Simulation summary

Within r²SCAN+SOC, HgZn4Te5 (I-4m2) (+3.6% shear, axes [100] and [001]) is found to have an E_strain of 3.575 meV per atom and a tangential stress of 1.067 GPa.

Zn2SeTe (R3m) (+2% (0001) biaxial strain) was studied in DFT-PBEsol, where its E_strain equals 5.777 meV per atom and its average in-plane stress (σxx + σyy)/2 (tensile > 0) equals 2.128 GPa.

Within DFT (r2SCAN), YWN3 (Pm) (+2.4% (001) biaxial strain) is found to have an E_strain of 11.79 meV per atom and an average in-plane stress (σxx + σyy)/2 (tensile > 0) of 5.155 GPa.

Within MACE-MPA-0 (machine-learned potential), CuAuSn (I4/mmm) (ε_[110] = +1.5%, uniaxial) is found to have an E_strain of 0.710 meV per atom and a σ_uniaxial (tensile > 0) of 0.777 GPa.